Calculated properties

| compound | case | theory | remark | average bond length for the stretching mode [angstrom] |
|---|---|---|---|---|
| α-cristobalite SiO2(101) with 4.9 single silanols per nm² | band of the Si-O stretch of OH bonded to Mg and Si (one mode per cell) at the reacting site after the step Mg-O-H* + Hf(NMe2)4 → Mg-O-Hf(NMe2)3* + HNMe2 (earlier: MgCp2 binds at O-H and loses Cp as CpH, then H2O replaces the grafted group's Cp with OH, releasing CpH), 1.6 nm² cell | rev-vdW-DF2 | the product may have lower forms | 1.683 |